1. amorphous HfO2 film surface with an areal OH density of 6.7/nm², reaction O-H* + HfCl4 → O-HfCl3* + HCl at a full inhibitor layer of butyltrihydroxysilane (bound by Si(nBu)(OH)3 + OH* → SiC4H11O3* + H2O; 4.2 per nm²), less one molecule per cell,, 1.19 nm² slab cell, gas phase at 10 Pa: transition-state theory on HSE06-D3(BJ)//r²SCAN+rVV10 (remark: not checked against measurements; from a constrained structure, not a true saddle; one patch of a glass that a learned potential made; the reference layer relaxed to a lower form; with estimated vibrations) Arrhenius activation energy of the surface reaction starting from the adsorbed state at 250 °C 1.18 eV, log10(k/s⁻¹) from the adsorbed state at 250 °C 0.9, log10 of the reactive uptake coefficient at 250 °C -0.3
2. bare TiN(100) surface, bis(ethylcyclopentadienyl)ruthenium adsorbed on a full inhibitor layer of diethyl disulfide (bound by Et2S2 → 2 C2H5S*; 2.8 per nm²), 1.78 nm² slab cell, gas phase at 10 Pa: transition-state theory on r²SCAN+rVV10 (remark: not checked against measurements; its electronic state is in doubt; with estimated vibrations) log10 of the equilibrium fractional coverage of the molecular (non-dissociated) precursor state at 250 °C, ignoring its reactions -8.9